Computed values

Formula	Theory	Remark	Result
substitutional C at the S site in a freestanding 2H-MoS2 monolayer under a tensile biaxial strain of 4%	HSE	not checked against measurements	formation energy when neutral (from graphite and α-S) 3.86 eV
Ta adatom on free-standing monolayer 2H-WS2	HSE	the same atoms are lower as another defect; not checked against measurements	neutral defect formation energy referenced to bcc Ta 5.74 eV
Cl adsorbed on free-standing single-layer 2H-WSe2 with 2% biaxial compressive strain	r2SCAN+rVV10	not checked against measurements	E_f(q = 0), Cl2 gas reference 0.33 eV
S-site Pt in free-standing 1T-HfS2 single layer	rev-vdW-DF2	not checked against measurements	E_f(q=0) relative to fcc Pt and α-S 2.20 eV